DFT results

| compound | symmetry | system | functional | result |
|---|---|---|---|---|
| hexagonal hafnium diboride | - | under uniaxial strain of -1% in the [1-100] direction | DFT-HSE06 | lowest optical phonon at the zone centre (negative if imaginary) 453.8 cm⁻¹ |
| Sc4BiSb3S4 | #107 | - | DFT-PBEsol | density of states within about 0.4 eV of the Fermi level 0.414 states/eV per atom; shear modulus (Hill average) 39.13 GPa; Young's modulus (Hill average) 97.42 GPa; elastic constant C11 155.7 GPa; elastic constant C12 44.38 GPa; elastic constant C13 19.60 GPa |
| Li3NbSe2Te2 | #35 | - | DFT-HSE06 | theoretical band gap 2.49 eV |
| MgTaN2 | #166 | - | DFT-r2SCAN | density of states within about 0.4 eV of the Fermi level 0.268 states/eV per atom |